Simulation summary

r2SCAN+rVV10 predicts that a sheet of Tl2ZrBr6 (R-3) (2 layers) has a mean nearest-neighbor separation of 2.779 angstrom, a separation of the outermost nuclei along the surface normal of 8.936 angstrom and an average spacing between adjacent layers of 5.842 angstrom.
r2SCAN gives the Mo3Ge2Si4 (110) surface (I4/mmm) (d_slab = 9.1 Å) a mean nearest-neighbor separation of 2.545 angstrom, a slab thickness d between the centres of the outermost atoms of 7.154 angstrom and a minimum nearest-neighbour distance of 2.493 angstrom.
HSE06 predicts that the (110) surface of Sc2CrF8 (C2/m) (15.3 Å film) has a mean nearest-neighbor separation of 1.993 angstrom, a slab thickness d between the centres of the outermost atoms of 16.15 angstrom and a minimum nearest-neighbour distance of 1.817 angstrom.
PBEsol predicts that a (110) slab of TiTaMn (t ≈ 11 Å, outermost Mn atoms replaced with Fe) has a mean nearest-neighbor separation of 2.479 angstrom, a separation of the outermost nuclei along the surface normal of 8.457 angstrom and a substituent–host nearest-neighbor distance in the film of 2.429 angstrom.
PBEsol gives the GdCrO4 (110) surface (I41/amd) (d_slab = 5.1 Å) a mean nearest-neighbor separation of 1.785 angstrom, a slab thickness d between the centres of the outermost atoms of 4.455 angstrom and a minimum nearest-neighbour distance of 1.660 angstrom.
r2SCAN predicts that the (010) surface of Ti4MoBi (C2/m) (6.8 Å film) has a mean nearest-neighbor separation of 2.688 angstrom, a slab thickness d between the centres of the outermost atoms of 5.811 angstrom and a minimum nearest-neighbour distance of 2.596 angstrom.
r2SCAN gives the Sc4Pd2AuIn (11-20) surface (R-3m) (d_slab = 11.8 Å) a mean nearest-neighbor separation of 2.784 angstrom, a slab thickness d between the centres of the outermost atoms of 10.24 angstrom and a minimum nearest-neighbour distance of 2.602 angstrom.
HSE06+D3 predicts that a sheet of AlAsSiS (P3m1) (3 layers) has a mean nearest-neighbor separation of 2.341 angstrom, a separation of the outermost nuclei along the surface normal of 20.62 angstrom and an average spacing between adjacent layers of 8.054 angstrom.
r2SCAN predicts that the WPd3 (100) surface (Pmmn) (d_slab = 9.0 Å) has a mean nearest-neighbor separation of 2.641 angstrom, a slab thickness d between the centres of the outermost atoms of 6.850 angstrom and a minimum nearest-neighbour distance of 2.565 angstrom.
HSE06 gives the Cs2SnCl2At2 (100) surface (I4/mmm) (d_slab = 5.6 Å) a mean nearest-neighbor separation of 3.057 angstrom, a slab thickness d between the centres of the outermost atoms of 3.329 angstrom and a minimum nearest-neighbour distance of 2.572 angstrom.
r2SCAN predicts that the (10-10) surface of SrAu6Si (R-3m) (9.7 Å film) has a mean nearest-neighbor separation of 2.574 angstrom, a slab thickness d between the centres of the outermost atoms of 8.633 angstrom and a minimum nearest-neighbour distance of 2.419 angstrom.
r2SCAN predicts that the UOs2 (10-10) surface (P63/mmc) (d_slab = 9.3 Å) has a mean nearest-neighbor separation of 2.543 angstrom, a slab thickness d between the centres of the outermost atoms of 7.766 angstrom and a minimum nearest-neighbour distance of 2.413 angstrom.
r2SCAN predicts that the (10-10) surface of MgTi2C (P63/mmc) (13.3 Å film) has a mean nearest-neighbor separation of 2.313 angstrom, a slab thickness d between the centres of the outermost atoms of 12.27 angstrom and a minimum nearest-neighbour distance of 2.026 angstrom.
PBEsol predicts that the (100) surface of NdRh2Ge2 (I4/mmm) (6.2 Å film) has a mean nearest-neighbor separation of 2.547 angstrom, a slab thickness d between the centres of the outermost atoms of 4.273 angstrom and a minimum nearest-neighbour distance of 2.379 angstrom.
r2SCAN gives the Nb8W (110) surface (I4/mmm) (d_slab = 13.8 Å) a mean nearest-neighbor separation of 2.787 angstrom, a slab thickness d between the centres of the outermost atoms of 11.47 angstrom and a minimum nearest-neighbour distance of 2.739 angstrom.
HSE06 gives the (100) surface of In3Al2As4Sb (Imm2) (8.5 Å film) a mean nearest-neighbor separation of 2.544 angstrom, a slab thickness d between the centres of the outermost atoms of 7.618 angstrom and a minimum nearest-neighbour distance of 2.432 angstrom.
r2SCAN predicts that the (110) surface of VSnO4 (I41md) (6.9 Å film) has a mean nearest-neighbor separation of 1.877 angstrom, a slab thickness d between the centres of the outermost atoms of 6.492 angstrom and a minimum nearest-neighbour distance of 1.748 angstrom.
HSE06 gives the RbCaCl3 (101) surface (P4/mbm) (d_slab = 4.4 Å) a mean nearest-neighbor separation of 2.774 angstrom, a slab thickness d between the centres of the outermost atoms of 3.509 angstrom and a minimum nearest-neighbour distance of 2.633 angstrom.
HSE06 gives the RaCa2Sb2 (10-11) surface (P-3m1) (d_slab = 11.9 Å) a mean nearest-neighbor separation of 3.236 angstrom, a slab thickness d between the centres of the outermost atoms of 9.957 angstrom and a minimum nearest-neighbour distance of 3.096 angstrom.
r2SCAN predicts that the LaGaAl3 (100) surface (I4mm) (d_slab = 6.4 Å) has a mean nearest-neighbor separation of 2.750 angstrom, a slab thickness d between the centres of the outermost atoms of 4.562 angstrom and a minimum nearest-neighbour distance of 2.552 angstrom.
PBEsol gives the BaMg2AgGa (100) surface (I4mm) (d_slab = 9.3 Å) a mean nearest-neighbor separation of 2.832 angstrom, a slab thickness d between the centres of the outermost atoms of 6.917 angstrom and a minimum nearest-neighbour distance of 2.580 angstrom.
r2SCAN predicts that the Rh4Pd (001) surface (Immm) (d_slab = 13.5 Å) has a mean nearest-neighbor separation of 2.613 angstrom, a slab thickness d between the centres of the outermost atoms of 11.93 angstrom and a minimum nearest-neighbour distance of 2.582 angstrom.
PBEsol predicts that the (010) surface of Ta2W2C3Si (C2/m) (7.7 Å film) has a mean nearest-neighbor separation of 2.090 angstrom, a slab thickness d between the centres of the outermost atoms of 7.760 angstrom and a minimum nearest-neighbour distance of 1.951 angstrom.
r2SCAN predicts that the La2RhPdGe4 (110) surface (Amm2) (d_slab = 4.6 Å) has a mean nearest-neighbor separation of 2.579 angstrom, a slab thickness d between the centres of the outermost atoms of 3.045 angstrom and a minimum nearest-neighbour distance of 2.374 angstrom.
r2SCAN gives the Hf2TaSi2 (100) surface (P4/mbm) (d_slab = 6.8 Å) a mean nearest-neighbor separation of 2.585 angstrom, a slab thickness d between the centres of the outermost atoms of 5.503 angstrom and a minimum nearest-neighbour distance of 2.446 angstrom.
r2SCAN predicts that the RhPt2Zn (100) surface (I4/mmm) (d_slab = 5.8 Å) has a mean nearest-neighbor separation of 2.667 angstrom, a slab thickness d between the centres of the outermost atoms of 3.944 angstrom and a minimum nearest-neighbour distance of 2.644 angstrom.
HSE06 predicts that the (010) surface of Rb2Na3Br5 (C2/m) (8.9 Å film) has a mean nearest-neighbor separation of 2.921 angstrom, a slab thickness d between the centres of the outermost atoms of 6.958 angstrom and a minimum nearest-neighbour distance of 2.724 angstrom.
HSE06 predicts that the Cs2Pb2STe2 (010) surface (C2/m) (d_slab = 10.5 Å) has a mean nearest-neighbor separation of 2.954 angstrom, a slab thickness d between the centres of the outermost atoms of 8.402 angstrom and a minimum nearest-neighbour distance of 2.652 angstrom.
r2SCAN gives the ordered W0.1Mo0.9 (110) surface (P4/mmm) (d_slab = 4.4 Å) a mean nearest-neighbor separation of 2.559 angstrom, a slab thickness d between the centres of the outermost atoms of 2.072 angstrom and a minimum nearest-neighbour distance of 2.553 angstrom.
HSE06 predicts that the (010) surface of K2PbSSe (P21/m) (8.6 Å film) has a mean nearest-neighbor separation of 2.897 angstrom, a slab thickness d between the centres of the outermost atoms of 7.673 angstrom and a minimum nearest-neighbour distance of 2.598 angstrom.
r2SCAN predicts that the La6GaSn2 (10-10) surface (P-62m) (d_slab = 21.2 Å) has a mean nearest-neighbor separation of 3.225 angstrom, a slab thickness d between the centres of the outermost atoms of 19.85 angstrom and a minimum nearest-neighbour distance of 3.054 angstrom.
HSE06 gives the ordered GeSe0.5Te0.5 (010) surface (Cm) (d_slab = 8.1 Å) a mean nearest-neighbor separation of 2.604 angstrom, a slab thickness d between the centres of the outermost atoms of 6.278 angstrom and a minimum nearest-neighbour distance of 2.495 angstrom.